Simulation summary

HSE06-D3(BJ)//r2SCAN+rVV10 gives the etch step (*O)SiF3 + HF(g) + H2O(g) → *OH + H2O(g) + SiF4(g) (HF breaking the last Si-O back bond, with H2O as the proton's relay; once the site has reacted with 1 HF) on (0001) face of alpha-quartz SiO2 bearing 9.7 fluorine atoms per square nanometer (1.44 nm² cell) (remark: not checked against measurements) a co-adsorption energy of both molecules before reaction (negative if bound) of -0.72 eV, a reaction energy (from the separated reactants to the separated products) of -0.08 eV, a reaction energy (from the separated reactants to the adsorbed products, before desorption) of -1.11 eV and a desorption energy of both gaseous products of 1.03 eV.